When an O atom (bonded to 2 In and 1 Ga; 2.68 Å from the defect) at interstitial H (charge -1; as H on metal; nearest metals Zn at 1.7 Å, In at 1.8 Å, Zn at 2.9 Å, In at 3.2 Å and Ga at 3.3 Å) in InGaZnO4 (amorphous, low density, 4.75 g/cm³) is calculated with HSE06 on r2SCAN geometries (remark: such values missed their lab check; a learned potential made the glass; usually not the lowest form at this charge), the quadrupole coupling C_Q of ¹⁷O is 5.56 MHz.